Calculated properties

Within the study of doping limits (r2SCAN, against HSE06's band edges), CuBS2 (space group I-42d) is found to have a p-type pinning level E_pin − E_VBM of -0.77 eV and an n-type doping limit below the conduction band minimum of 1.50 eV.
BaY2Te4 (space group Pnma) was studied in the study of doping limits (r2SCAN+rVV10, against HSE06's band edges), where its p-type pinning level E_pin − E_VBM equals -0.68 eV and its n-type doping limit below the conduction band minimum equals -0.86 eV.
Within the study of doping limits (r2SCAN, against HSE06's band edges), wurtzite beryllium telluride (space group P63mc) is found to have a p-type pinning level E_pin − E_VBM of -1.03 eV and an n-type doping limit below the conduction band minimum of 0.99 eV.
Within the study of doping limits (r2SCAN+rVV10, against HSE06's band edges), lutetium oxyiodide (space group P4/nmm) is found to have a p-type pinning level E_pin − E_VBM of -0.14 eV and an n-type doping limit below the conduction band minimum of -0.37 eV.
Within the study of doping limits (r2SCAN, against HSE06's band edges), LaYSe2S (space group P21/m) is found to have a p-type pinning level E_pin − E_VBM of -0.24 eV, an n-type doping limit below the conduction band minimum of -0.34 eV and a max(n-type doping limit below CBM, p-type doping limit above VBM) of -0.24 eV.
Within the study of doping limits (r2SCAN, against HSE06's band edges), Ba3AgTaO6 (space group R-3c) is found to have a p-type pinning level E_pin − E_VBM of 0.69 eV and an n-type doping limit below the conduction band minimum of 2.62 eV.
Within the study of doping limits (r2SCAN+rVV10, against HSE06's band edges), KBe4P3 (space group P4/mmm) is found to have a p-type pinning level E_pin − E_VBM of -0.62 eV and an n-type doping limit below the conduction band minimum of -0.21 eV.
Within the study of doping limits (r2SCAN+rVV10, against HSE06's band edges), Ba2PCl (space group R-3m) is found to have a p-type pinning level E_pin − E_VBM of 0.81 eV, an n-type doping limit below the conduction band minimum of -0.69 eV and a max(n-type doping limit below CBM, p-type doping limit above VBM) of 0.81 eV.
Cu3PSe2S2 (space group Pmn21) was studied in the study of doping limits (r2SCAN+rVV10, against HSE06's band edges), where its p-type pinning level E_pin − E_VBM equals -1.15 eV and its n-type doping limit below the conduction band minimum equals 1.07 eV.
K3Cu3SeS2 (space group Cmcm) was studied in the study of doping limits (r2SCAN+rVV10, against HSE06's band edges), where its p-type pinning level E_pin − E_VBM equals -1.30 eV and its n-type doping limit below the conduction band minimum equals 1.01 eV.
Cs2SnI2Cl2 (space group Fmm2) was studied in the study of doping limits (r2SCAN+rVV10, against HSE06's band edges), where its p-type pinning level E_pin − E_VBM equals -0.22 eV and its n-type doping limit below the conduction band minimum equals 1.01 eV.
RbScTe2 (space group R-3m) was studied in the study of doping limits (r2SCAN+rVV10, against HSE06's band edges), where its p-type pinning level E_pin − E_VBM equals -0.92 eV and its n-type doping limit below the conduction band minimum equals -0.64 eV.
Within the study of doping limits (r2SCAN+rVV10, against HSE06's band edges), Zn2GaSe3Br (space group P1) is found to have a p-type pinning level E_pin − E_VBM of 0.93 eV, an n-type doping limit below the conduction band minimum of 0.84 eV and a minimum of the electron and hole doping limits of 0.84 eV.
BaAgScTe3 (space group Pnma) was studied in the study of doping limits (r2SCAN+rVV10, against HSE06's band edges), where its p-type pinning level E_pin − E_VBM equals -0.57 eV and its n-type doping limit below the conduction band minimum equals 0.19 eV.
KYS2 (space group R-3m) was studied in the study of doping limits (r2SCAN, against HSE06's band edges), where its p-type pinning level E_pin − E_VBM equals 0.23 eV and its n-type doping limit below the conduction band minimum equals -0.77 eV.
Within the study of doping limits (r2SCAN+rVV10, against HSE06's band edges), LiBaSb (space group P63/mmc) is found to have a p-type pinning level E_pin − E_VBM of -0.62 eV and an n-type doping limit below the conduction band minimum of -0.54 eV.
Within the study of doping limits (r2SCAN, against HSE06's band edges), GaRhCl6 (space group C2/c) is found to have a p-type pinning level E_pin − E_VBM of -0.05 eV, an n-type doping limit below the conduction band minimum of 0.00 eV and a max(n-type doping limit below CBM, p-type doping limit above VBM) of 0.00 eV.
Within the study of doping limits (r2SCAN, against HSE06's band edges), Na5InO4 (space group Pmmn) is found to have a p-type pinning level E_pin − E_VBM of 1.74 eV and an n-type doping limit below the conduction band minimum of -0.92 eV.